First-principles data

* Y4CNS2 (space group P2/m): PBEsol formation energy from the elements -1.7 eV per atom
* LiAgPb2I6 (lithium silver lead iodide) (space group R3): r2SCAN conduction-band effective mass 0.67 m_e
* ordered In0.5Ga0.5P0.25As0.75 (space group P3m1), +3.6% uniaxial strain along [0001]: vdW-DF3-opt2 (remark: without LO-TO splitting) highest optical phonon frequency at Γ 296 cm-1
* BaPdF6 (space group Fm-3m): SevenNet-l3i5 (machine-learned potential) lowest q = 0 optical phonon frequency ν_opt (minus sign if imaginary) -65.43 cm-1
* Ir-Pt-Al compound IrPtAl2 (space group Fm-3m): PBEsol (remark: without LO-TO splitting) highest optical phonon frequency at Γ 322 cm-1
* HfMoSi2C4 (space group P3m1): r2SCAN formation energy from the elements 0.0 eV per atom
* Cu-In compound Cu2In (space group Cmcm), at 8 GPa: LDA volume 13 A^3/atom
* Sc-Rh-Ni compound Sc3RhNi2 (space group P4/mmm): AM05 (remark: doubtful: it includes the strain energy of another functional's geometry) formation energy from the elements -0.6 eV per atom
* rhombohedral BaTiO3, +3% biaxial strain in the (10-10) plane, other dimensions held: rigid-ion Morse (force field) (remark: doubtful) energy relative to the unstrained structure 26.16 meV per atom, mean in-plane normal stress in the tension-positive convention 10.15 GPa
* TaNb3Ti2C3 (tantalum niobium titanium carbide) (space group P3m1): PET-MAD-S 1.6 (machine-learned potential) elastic modulus C44 25.48 GPa, Poisson's ratio νH in the Hill approximation 0.372, longitudinal sound velocity vl (polycrystalline) 5.719 km s⁻¹, isotropic aggregate VS 2.578 km s⁻¹, θD^el 361.5 K
* ordered Ba0.2Sr0.6Ca0.2O (space group Cm): HSE06 incompressibility 90 GPa
* Mg-Ni-Al compound MgNi2Al (space group P4/mmm): HSE12s (remark: without LO-TO splitting) highest optical phonon frequency at Γ 322 cm-1
* AlBNP (space group Pmc21), +1% biaxial strain in the (001) plane: r2SCAN unit cell dimension a 3.256 angstrom, b 5.770 angstrom, length of lattice vector c 4.989 angstrom, mass density 2.933 g cm⁻³, mean nearest-neighbour (NN) spacing 1.785 angstrom, shortest P–X distance (X in the first shell) 2.040 angstrom
* K-Mg-Bi compound KMg4Bi3 (space group R-3m): PBEsol volume 32 A^3/atom
* Ag2HgGeS2Se2 (space group Fmm2): PBEsol incompressibility 60 GPa
* NaLi2Bi (space group R3m): PBEsol lowest q = 0 optical phonon frequency ν_opt (minus sign if imaginary) 93.79 cm-1